RPBE gives Mg transport along the coincidence interface of Cu(111) with Ru(0001) (13:12 coincidence cell, rotation angle 16.1°, Ru strained by -2.7% and -2.7%) (remark: the same calculation in r2SCAN missed its lab check; an idealized interface) an energy of substitutional Mg relative to the lowest-energy Mg configuration there of 0.00 eV and an energy of the Mg–vacancy complex on Cu sites above the most stable Mg configuration there of 0.65 eV.

rev-vdW-DF2 gives diffusion of magnesium in bulk copper (remark: the same calculation in r2SCAN missed its lab check) an energy of substitutional Mg relative to the lowest-energy Mg configuration there of 0.00 eV and an energy of the Mg–vacancy complex on Cu sites above the most stable Mg configuration there of 0.98 eV.

DFT-r2SCAN predicts that interfacial diffusion of Mg at the Cu(111)/α-quartz SiO₂(0001) coincidence interface with O termination (4:1 lattice match, 0° rotation, strains of 2.8% and 2.8% in SiO₂) (remark: this method missed its lab check; an idealized interface; the defect probably lies lower away from the interface) has an energy of substitutional Mg relative to the lowest-energy Mg configuration there of 1.03 eV.